Calculated properties

## Mg₂CaSrAg₂Si₂N₆ (C2)
HSE06 results
average nearest-neighbor distance at the 3-coordinate Ag site: 2.347 angstrom